Q: What does vdW-DF-cx give for In incorporated on the Hg sublattice in L10 HgPd (substitution level 1/16) (remark: doubtful: it includes the strain energy of another functional's geometry)?
A: The substitution energy is -0.17 eV.

Task: estimate the PET-OMat-S (machine-learned potential) result for Sb substituting for W in a sheet of WMoSe4 (1 in 6).
Answer: substitution energy 3.58 eV

Task: estimate the LDA result for P incorporated on the Se sublattice in trigonal MoSeTe (P-3m1) (substitution level 1/8) (remark: doubtful: it includes the strain energy of another functional's geometry).
Answer: substitution energy 0.95 eV

Q: What does PET-OMat-S (machine-learned potential) give for I incorporated on the Te sublattice (site 4 of 5) in triclinic As₃SbSeTe₅ (P1) (substitution level 1/15) (remark: doubtful: it relaxed to a cell whose proportions differ from the given one's by over 8%)?
A: The substitution energy is -0.28 eV.

Q: What does PBE+D3(BJ) give for As incorporated on the Se sublattice (site 1 of 2) in hexagonal MoSSe (P-6m2) (substitution level 1/12)?
A: The substitution energy is 1.42 eV.

Task: estimate the GGA-PBEsol result for N incorporated on the O sublattice (next to 3 Si) in orthorhombic SnSi₃O₈ (Cmmm) (substitution level 1/32).
Answer: substitution energy 4.25 eV

Q: What does GGA-PBE give for Ga substituting for Si in GeSiO4 (Cmmm) (1 in 4)?
A: The substitution energy is 4.04 eV.

Q: What does r²SCAN give for Ga incorporated on the Hg sublattice in orthorhombic HgCd₃S₄ (Amm2) (substitution level 1/4) (remark: doubtful)?
A: The substitution energy is -0.57 eV.

Task: estimate the PW91 result for Ga substituting for Al (site 2 of 2) in NbNiAl2 (I-4m2) (1 in 18) (remark: doubtful: it includes the strain energy of another functional's geometry).
Answer: substitution energy 0.18 eV

Q: What does GGA-PBEsol give for Sn incorporated on the Ga sublattice in trigonal Sc₂GaInN₄ (P3m1) (substitution level 1/4) (remark: doubtful)?
A: The substitution energy is 1.48 eV.

Q: What does GGA-PBE give for Cd incorporated on the Sb sublattice in sudburyite (PdSb) (substitution level 1/16) (remark: doubtful: it includes the strain energy of another functional's geometry)?
A: The substitution energy is -0.03 eV.

Task: estimate the PET-MAD-S 1.6 (machine-learned potential) result for Si incorporated on the Ga sublattice in orthorhombic AlGa₂In₅Sb₈ (Amm2) (substitution level 1/4).
Answer: substitution energy 1.05 eV

Q: What does MS2 give for As incorporated on the Si sublattice (site 1 of 2) in monoclinic SrBaSi₄ (P2/m) (substitution level 1/16) (remark: doubtful: it includes the strain energy of another functional's geometry)?
A: The substitution energy is -0.03 eV.

Task: estimate the PET-MAD-S 1.6 (machine-learned potential) result for As incorporated on the C sublattice (site 2 of 2) in monoclinic Si₃CGe₂ (Cm) (substitution level 1/6).
Answer: substitution energy -0.94 eV

Q: What does r²SCAN give for N incorporated on the C sublattice (next to 6 Hf) in trigonal AlNbHfC (P-3m1) (substitution level 1/8) (remark: doubtful)?
A: The substitution energy is -1.87 eV.

Q: What does LDA give for Sc incorporated on the Zr sublattice in C15 Mo₂Zr (substitution level 1/8) (remark: doubtful: it includes the strain energy of another functional's geometry)?
A: The substitution energy is 0.32 eV.

Q: What does PET-OMAD-S (machine-learned potential) give for a substitutional Sb atom in rhombohedral Si (R-3m) ((111)-oriented, in-plane biaxial strain of -2.4%, 1 of 32 sites doped)?
A: The substitution energy is 1.09 eV.

Task: estimate the LDA result for Bi incorporated on the Pb sublattice in rhombohedral ZnPbS₂ (R-3m) (-4.5% biaxial strain in the (0001) plane (indexed on the ordered cell), 1 in 8).
Answer: substitution energy 1.14 eV

Q: What does GGA-PBEsol give for Cd substituting for Ga in GaAlAsSb (Pmm2) (1 in 8) (remark: doubtful: it includes the strain energy of another functional's geometry)?
A: The substitution energy is 0.74 eV.

Task: estimate the GGA-PBEsol result for S incorporated on the N sublattice (next to 2 Hf and 4 Ti) in orthorhombic TiHfN₂ (Pmmm) (biaxially strained by +0.5% in the (100) plane ({110} in cubic notation), substituted fraction 1/16).
Answer: substitution energy 2.21 eV

Task: estimate the MACE-MPA-0 (machine-learned potential) result for Zr incorporated on the Mn sublattice in hexagonal MnB₂ (P6/mmm) (substitution level 1/8).
Answer: substitution energy -0.49 eV

Q: What does r²SCAN give for In incorporated on the Si sublattice in tetragonal NbSiAs (P4/nmm) (substitution level 1/8)?
A: The substitution energy is 1.96 eV.

Task: estimate the revPBE result for Cu incorporated on the Zn sublattice in tetragonal ZnMgO₂ (P4/mmm) ((001)-oriented, in-plane biaxial strain of -1.5%, 1 of 8 sites doped).
Answer: substitution energy 2.20 eV

Q: What does GGA-PBEsol give for Si substituting for B in AlBN2 (P3m1) (under -1% of biaxial strain in the (0001) plane, 1 in 9)?
A: The substitution energy is 1.45 eV.